{"compound": "LiMoS2", "space_group": "P-1", "method": "HSE06 with spin-orbit coupling", "ΔE_g (smallest vertical gap minus band gap, HSE06 with SOC) [eV]": 0.02, "E_g(HSE06) − E_g(HSE06+SOC) [eV]": 0.03}